| Compound | Symmetry | Case | Functional | Remark | Result |
|---|---|---|---|---|---|
| cubic Al(100)/cubic Li(100) interface, coincidence cell 2 | - | - | r2SCAN+rVV10 | - | work of separation 1.75 J/m²; shortest distance across 2.72 Å; contact potential 1.31 eV |
| tetragonal SrHCl(001)/tetragonal LaSF(001) interface, coincidence cell 2 | - | - | r2SCAN+rVV10 with HSE06 band edges | - | valence offset (film less substrate) -0.148 eV; conduction offset (film less substrate) 2.54 eV |
| orthorhombic MgNb2O6(100)/monoclinic HfZrO4(102) [ferroelectric hafnia (210)] interface | - | - | r2SCAN+rVV10 | - | work of separation 2.13 J/m²; shortest distance across 1.95 Å; interface dipole -1.38 eV |
| intermetallic MnNi2 | Cmmm, orthorhombic | - | r²SCAN | - | volume 11.5 Å³/atom |
| monoclinic Al2O3(100)/cubic InP(100) interface, coincidence cell 2 | - | - | r2SCAN+rVV10 | - | work of separation 0.564 J/m²; shortest distance across 2.30 Å; interface dipole -0.347 eV |
| monoclinic Al2O3(100)/hexagonal CuScO2(11-20) interface | - | - | r2SCAN+rVV10 with HSE06 band edges | - | valence offset (film less substrate) -2.23 eV; conduction offset (film less substrate) 0.753 eV |
| cubic KI(100)/orthorhombic CaPtO3(110) interface | - | - | r2SCAN+rVV10 with HSE06 band edges | - | valence offset (film less substrate) -0.0354 eV; conduction offset (film less substrate) 1.57 eV |
| AlGeTe3 | P-31m, trigonal | - | HSE | - | least vertical distance from the electrons' band to the next, near its edge, in HSE06, up to 5 eV 0.09 eV |
| MnRh/amorphous Al2O3 interface | - | - | r²SCAN | a learned potential made the glass; this method failed a lab check: effective work function on HfO₂ | effective work function 4.54 eV |
| NaBiF4 | P4/mmm | (112) surface | r²SCAN | - | surface energy 0.39 J/m2 |
| tetragonal In(110)/orthorhombic Ni3B(001) interface | - | - | r2SCAN+rVV10 | - | work of separation 3.01 J/m²; shortest distance across 2.49 Å; contact potential -0.696 eV |
| trigonal PtTe2(0001)/orthorhombic CuTe(001) interface | - | - | r2SCAN+rVV10 | - | work of separation 0.309 J/m²; shortest distance across 3.57 Å; contact potential -0.159 eV |